DFT results

With r2SCAN+rVV10, we obtain for Cu6MnTaTe8 (P-4m2) a D(EF) with spin-orbit interaction of 0.20 per eV per atom.
With r2SCAN+rVV10, we obtain for ReCu3Cl2F6 (C2/m, monoclinic) a D(EF) with spin-orbit interaction of 0.32 per eV per atom.
Calculations on Ti4SbN2S (P-6m2, hexagonal) with r2SCAN meta-GGA yield a D(EF) with spin-orbit interaction of 0.47 per eV per atom.
With r2SCAN+rVV10, we obtain for U2MgRb2S6 (C2/m, monoclinic) a D(EF) with spin-orbit interaction of 0.22 per eV per atom.